Calculated properties

compound; symmetry; system; functional; remark; result
amorphous InGaZnO4; -; "In atom (neighbours O at 2.09, 2.14, 2.22, 2.22, 2.37 and 2.42 Å; nearest metal Ga at 3.03 Å; 4.07 Å from the defect) at an O vacancy with one H 2.9 Å away (charge 0; as H on metal; the missing O was bonded to 3 In and 1 Ga; the metals nearest to the vacant site are In at 1.8 Å, In at 2.2 Å, Ga at 2.2 Å, In at 3.4 Å and In at 3.6 Å)"; DFT-r2SCAN; "a learned potential made the glass; it may ionize in a larger cell; this form is never the stable one in HSE06"; "site-projected s spin magnetisation (PAW sphere) 0.002 electrons; p component of the local spin magnetization in the PAW sphere 0.001 electrons; d-projected spin population within the atomic PAW sphere 0.000 electrons"
cubic diamond (C); -; defect pair of a substitutional Be atom and a substitutional Mg atom, charge -2, atom: Be with 6 C at 1.61 to 1.95 Å and 1 Mg at 1.92 Å, part of the defect; HSE06 ΔSCF on r2SCAN geometries; "such values missed their lab check, which had only other elements; one k-point can split like atoms by about 0.3 eV"; Be 1s core-level shift with respect to Be_C in the -2 charge state 4.38 eV
6-atom Cu cluster on the bare IrO2(110) surface; -; most stable configuration found, no reaction with the surface; r2SCAN+rVV10; "this method missed its lab check; the thin slab distorts"; "energy per atom relative to the bulk metal 0.29 eV; average binding energy per atom of the supported cluster, free-atom reference (positive = bound) 3.85 eV; fragmentation energy into adsorbed clusters of 4 and 2 atoms -0.04 eV; fragmentation energy into adsorbed clusters of 3 and 3 atoms 0.72 eV"
bare rutile TiO2(110); -; "band of the symmetric Mo-O stretch of O bonded to Mo and two Ti (mixed with the Mo-O stretch of O bonded to Mo and Ti; one mode per cell) at the reacting site after the step MoO2Cl2 → MoO2Cl* + Cl*, 1.1 nm² cell"; rev-vdW-DF2; "such values missed their lab check in r2SCAN+rVV10; the product may have lower forms; less sure, as it couples to atoms that were held"; harm. freq. 642 cm-1
InAlP2 (P-4m2) with C replacing 1.56% of the P atoms, i.e. 3.4×10²⁰ C atoms per cm³; -; ordered alloy, neutral dopants in a periodic supercell, undoped r2SCAN lattice parameters; DFT-r2SCAN; the same calculation in HSE06 missed its lab check; relative SOC shift of the hole optical mass in the pristine crystal under equivalent rigid-band hole doping 3 %
intergranular diffusion of Ru in fcc Rh along the (321)[-111] symmetric tilt CSL boundary (Σ7); -; -; RPBE; "the same calculation in r2SCAN missed its lab check; not relaxed in its magnetic state"; ΔE for moving the solute from its most stable bulk Rh site to the segregation site (negative = downhill) -0.04 eV
SiH3SiH2 on the (110) surface of molybdenum precovered with 5.3 iodine atoms per nm²; -; lateral cell area: 1.12 nm²; optB88-vdW//rev-vdW-DF2; "the same calculation in rev-vdW-DF2 missed its lab check on clean surfaces; the layer rearranges into a higher form than its reference, and a lower one may exist; an adsorbate has partly split; an adsorbed state may be short-lived"; "E_f (vs. SiH4(g), H2(g)) -1.39 eV; ΔE_ads relative to the clean surface (positive = weaker adsorption) 0.70 eV"
gaseous AlH(AsH3); -; name: (arsine)hydridoaluminium; binary-encounter-Bethe (BEB) theory on G0W0 levels//ωB97X-D3(BJ); not checked against measurements; "total electron-impact ionization cross section at 50 eV 10.6 Å²; total electron-impact ionization cross section at 70 eV 10.2 Å²; total electron-impact ionization cross section at 100 eV 9.10 Å²; total electron-impact ionization cross section at 200 eV 6.41 Å²; total electron-impact ionization cross section at 500 eV 3.44 Å²; total electron-impact ionization cross section at 1000 eV 2.01 Å²"
hydroxylated monoclinic HfO2(-111) surface (2.3 terminal OH/nm², 2.3 bridging OH/nm²); -; "surface O atom (bonded to 2 Hf, and to C of the adsorbate; 0.8 Å below the adsorbate-free surface's top heavy atom) beside intact adsorbed C2H2, at a coverage of 0.76/nm²"; r2SCAN+rVV10; a bond of the surface opens; "d_min(O–Hf) 2.15 Å; distance from O to its farthest bonded Hf neighbor 2.19 Å; r(O_surf–C_ads) 1.41 Å"
Pb2ZrTiO6; R3m; substitutional Ir impurity at the Pb site, at the 3a Wyckoff position with 9 O nearest neighbours, average distance 2.77 Å; G0W0 from r2SCAN + r2SCAN relaxation energies; "a lower state may be missing; spin-orbit coupling matters here, and is left out; less sure for a partly filled d or f shell; the host's gap is unsure; not converged with the cell's size; not checked against measurements"; (0/-) CTL above the VBM 1.85 eV
slab model of the monoclinic HfO2 (-111) surface (P21/c, free-standing, 6 cation layers); -; bare slab, 2 Sc_Hf + 1 V_O per 44 Å² cell, Sc in the 2nd cation layer; PBEsol on r2SCAN+rVV10 geometries; "the same calculation in r2SCAN+rVV10 missed its lab check; includes a move of the O vacancy to the surface"; E_seg, energy with the dopants at the segregated site minus that with them at the film center -0.289 eV per Sc
bare Co(0001) surface; -; Zr atom (bonded to 4 Cl, and to 3 Co of the surface) of intact adsorbed ZrCl4, at a coverage of 1.19/nm²; PBEsol ΔSCF on r2SCAN+rVV10 geometries; "not checked against measurements; about the mean of a spin-split line; less sure for a transition metal in a compound"; shift in Zr 3d5/2 core ionisation energy (binding energy plus adsorbate-free surface work function) relative to zirconium attached to 4 Cl in ZrCl4 gas -3.78 eV
bulk ScF3; Pm-3m; etch reaction ScF3(s) + THF(g) → ScF3(THF)(g); r2SCAN+rVV10; -; overall reaction energy per atom removed 2.23 eV
otherwise clean Ge(111)-2×2 with adatoms; -; reaction I* + H* → HI(g) (recombinative desorption) at an adatom and the nearest rest atom (Ge-I and Sn-H), 1.66 nm² cell; r2SCAN+rVV10; -; zero-point energy correction to the reaction energy to the separated products -0.06 eV
4H-SiC; P63mc; defect pair of a substitutional Be impurity at the Si site and a substitutional Mg impurity at the Si site, 4H polytype, charge -1, spin 1/2, on the hexagonal site of Si and the hexagonal site of Si, about C1 symmetry, nucleus: Be with 3 C at 1.78 to 1.82 Å, part of the defect, 3.61 Å from the atom with the most spin; DFT-HSE06; may be spin-contaminated; "principal hyperfine value of Be-9, smallest in magnitude -0.88 MHz; ⁹Be hyperfine tensor principal value intermediate in absolute size 1.13 MHz; largest in absolute value of the three ⁹Be principal hyperfine couplings -2.07 MHz"
partially Br-substituted Ge(110):H (one H per top Ge atom, 6.6 H nm⁻² exchanged for Br); -; removal of one surface atom as GeBr4(g), A = 1.36 nm² per surface cell; RPBE//r2SCAN+rVV10; "not checked against measurements; an upper bound"; energy cost of removal at the easiest site found, with any ligands abstracted from the surface 0.44 eV
polar o-ZrO2 with 12.5% of the cations replaced by Gd and 3.12% of the O sites left vacant as compensation; -; Zr28Gd4O62 SQS supercell, one configuration, matched to the polar phase's (001) plane at 0% biaxial strain, own lowest-energy orientation; HSE06 on r2SCAN+rVV10 geometries; "not checked against measurements; a more distorted form of the stress-free polar phase is lower; 4f levels left out"; "HOMO energy relative to the polar Pca2_1 film, anion-aligned 0.00 eV; conduction band minimum relative to that of the polar Pca21 film (aligned at the anions) 0.00 eV"
AlN(0001) with 3/4 ML of F (1 ML = one per top-layer Al atom); -; "Cl atom (bonded to Ti, and to Al of the surface; one of 2 alike) of intact adsorbed TiCl4, at a coverage of 1.00/nm²"; PBEsol ΔSCF on r2SCAN+rVV10 geometries; "its lab check passed, but had no case like this; the slab has an unscreened polarization field; the slab's own field lowers the top's lines by roughly 0.55 eV against the substrate's; a bond of the surface opens"; Cl 2p3/2 binding energy (referenced to the vacuum level of the adsorbate-free surface, calibrated to one measured line) 205.50 eV
TS2 (Ga(OH)2(H2O)-PH2 + H3PO4, Ga–P cleavage, GaP cluster model, aq.); -; "4 further explicit waters, etchant at 1 mol/L, a path on which the metal first binds the new group; at this point: H transfer"; ωB97M-V/SMD//B3LYP-D4; -; "Wiberg bond index of the Ga–P bond to the leaving group 0.77; net atomic charge of the gallium centre from intrinsic atomic orbitals 1.12 e; IAO atomic charge on the departing P atom 0.02 e"
intermediate of the gas-phase protolysis Ti(N(CH3)2)3Cp + HCOOH → Ti(N(CH3)2)2(HCOO)Cp + HN(CH3)2; -; singlet electronic state, Ti still bonded to N and H newly bonded to N, no other reacting bonds present; ωB97M-V//ωB97X-D3(BJ); not checked against measurements; relative enthalpy at 298 K (vs. separated reactants) -59.9 kJ/mol
OH-terminated α-cristobalite SiO2(101) bearing 4.9 single Si–OH groups per square nanometer; -; "C atom (in a molecule with no bond to the surface; bonded to 3 H and N; one of 4 alike) of intact adsorbed Zr(NEtMe)4, at a coverage of 0.61/nm²"; HSE06 ΔSCF on r2SCAN+rVV10 geometries; "not checked against measurements; at best metastable, as a reacted form is lower"; ΔEB C 1s relative to Zr(NEtMe)4 in the gas phase, C with 3 H and N neighbours, averaged over 4 atoms 0.08 eV
HfZrO4; Pc; Mg on Hf's site next to a vacancy of O, on the O site with 2 Hf + 1 Zr neighbours at a mean 2.11 Å, net spin 0 μB at charge 0 and 1 μB at charge -1; DFT-HSE06; such barriers missed their lab check, and real ones can be far lower; Marcus barrier for electron capture in charge state 0 0.00 eV
a-GaZnO (Ga:Zn = 5:1); -; "H atom (neighbours Ga at 1.65 Å (which has 4 O), Ga at 1.95 Å (3 O); nearest O at 2.55 and 2.58 Å) at an O vacancy holding one H (charge 0; as H on metal; the missing O was bonded to 3 Ga; nearest metals Ga at 1.8 Å, Ga at 1.9 Å, Ga at 2.5 Å, Ga at 3.0 Å and Zn at 3.0 Å)"; DFT-r2SCAN; "not checked against measurements; a learned potential made the glass; this form is never the stable one in HSE06"; "one-third of the trace of the ¹H hyperfine tensor 65.6 MHz; ¹H hyperfine coupling tensor principal component (smallest in magnitude) 57.6 MHz; ¹H A-tensor principal value (middle by absolute value) 59.2 MHz; principal hyperfine parameter Aii of ¹H (largest in magnitude) 80.0 MHz"
(100) face of Si0.5Ge0.5 with a dimer reconstruction of 2×1 periodicity and one chemisorbed chlorine per dimer atom; -; one impact of a neutral 50 eV Ar atom, incidence 0° from the normal, target 0.1 Å from the outermost atom, Cl, straight path 0.10 Å from Cl elevated 2.0 Å above the top and 0.75 Å from Ge at the top, T_slab = 0 K, depth counted down from the host's highest atom, negative above; r2SCAN molecular dynamics; one trajectory, not a mean; "slab KE at t = 46.7 fs 43.27 eV; slab KE at t = 71 fs 30.17 eV; slab KE at t = 94.2 fs 30.00 eV; slab KE at t = 117.7 fs 19.55 eV; slab KE at t = 141 fs 16.62 eV; slab KE at t = 183 fs 10.34 eV"